monoclinic gallium oxide, O-O pair (O(i)–O(i)), charge +1, spin 1/2, about C1 symmetry, nucleus: Ga with 4 O at 1.79 to 2.03 Å, 2.41 Å from the atom with the most spin / r²SCAN on HSE06 geometries (remark: this charge is never the stable one; the isotropic part lacks core polarization; in a test radical the isotropic part was over 25% off the all-electron value) / Fermi contact term for ⁶⁹Ga: -10.2 MHz / axial hyperfine coupling constant b of ⁶⁹Ga (with A∥ = a + 2b): 1.13 MHz
zinc-blende GaP (F-43m), interstitial P, charge 0, spin 1/2, about Cs symmetry, nucleus: Ga with 4 P at 2.33 to 2.41 Å, 2.78 Å from the atom with the most spin, mean of 2 alike / HSE06 hybrid DFT (remark: the isotropic part lacks core polarization) / Fermi contact term for ⁶⁹Ga: 12.8 MHz / axial hyperfine coupling constant b of ⁶⁹Ga (with A∥ = a + 2b): -2.98 MHz
ZB gallium arsenide, substitutional F on the As site (F(As)), charge +1, spin 1/2, about Cs symmetry, nucleus: Ga with 4 As at 2.45 to 2.47 Å, 4.06 Å from the atom with the most spin / PBEsol on HSE06 geometries (remark: this charge is never the stable one; the isotropic part lacks core polarization) / Fermi contact term for ⁶⁹Ga: 95.6 MHz / axial hyperfine coupling constant b of ⁶⁹Ga (with A∥ = a + 2b): 4.20 MHz
wurtzite gallium nitride (P63mc, no. 186), substitutional Cu on the Ga site (Cu(Ga)), charge 0, spin 1, about Cs symmetry, nucleus: Ga with 4 N at 1.94 to 1.95 Å, 3.23 Å from the atom with the most spin, mean of 2 alike / PBEsol on HSE06 geometries (remark: the isotropic part lacks core polarization) / Fermi contact term for ⁶⁹Ga: -19.1 MHz / axial hyperfine coupling constant b of ⁶⁹Ga (with A∥ = a + 2b): -0.89 MHz
IGZO (P2/m, no. 10), W-vacancy pair (W(In)–Va(In)), Ga and Zn ordered in rows, charge +1, spin 1/2, on the In site with 6 O at a mean 2.19 Å and the In site with 6 O at a mean 2.19 Å, about C1 symmetry, nucleus: Ga with 5 O at 1.87 to 2.16 Å, 4.78 Å from the atom with the most spin / r²SCAN on HSE06 geometries (remark: the isotropic part lacks core polarization; in a test radical the isotropic part was over 25% off the all-electron value) / Fermi contact term for ⁶⁹Ga: -8.29 MHz / axial hyperfine coupling constant b of ⁶⁹Ga (with A∥ = a + 2b): 0.32 MHz